First-principles data

With r2SCAN+rVV10, we obtain for trigonal HfZrSe2S2 [P3m1, trigonal] an incompressibility of 36 GPa. With DFT (r2SCAN), we obtain for orthorhombic TiCoGe2 [Pbam, orthorhombic] an incompressibility of 154 GPa. With DFT (r2SCAN), we obtain for hexagonal Mo3Ge2N2 [P-6m2, hexagonal] an incompressibility of 235 GPa. With DFT (r2SCAN), we obtain for ThHf2N3 [P-3m1] an incompressibility of 228 GPa. With r2SCAN+rVV10, we obtain for orthorhombic Ge3I4Br2 [Fdd2, orthorhombic] an incompressibility of 12 GPa. With DFT (r2SCAN), we obtain for tetragonal NbSiBi [P4/nmm, tetragonal] an incompressibility of 119 GPa. With DFT (r2SCAN), we obtain for hexagonal Sc3B4Cl [P-6m2, hexagonal] an incompressibility of 139 GPa. With r2SCAN+rVV10, we obtain for rhombohedral HfCl2 [R3m, rhombohedral] an incompressibility of 44 GPa. Calculations on orthorhombic C4H4O4N4 [Pna21, orthorhombic] with r2SCAN+rVV10 yield an incompressibility of 15 GPa. With DFT (r2SCAN), we obtain for NaLa12Sn2VO24 [R3] an incompressibility of 99 GPa. With DFT (r2SCAN), we obtain for Tl4PbU3O12 [Im-3m] an incompressibility of 106 GPa. Calculations on hexagonal Ba3Ca4H12Cl2 [P-6, hexagonal] with DFT (r2SCAN) yield an incompressibility of 40 GPa. With DFT (r2SCAN), we obtain for orthorhombic MoTeSe [Pnnm, orthorhombic] an incompressibility of 30 GPa. With r2SCAN+rVV10, we obtain for tetragonal LiCuGaAlS4 [I-4, tetragonal] an incompressibility of 69 GPa. With DFT (r2SCAN), we obtain for hexagonal TaIr7 [P-6m2, hexagonal] an incompressibility of 359 GPa. Calculations on tetragonal V3Pd [P4/nmm, tetragonal] with DFT (r2SCAN) yield an incompressibility of 154 GPa.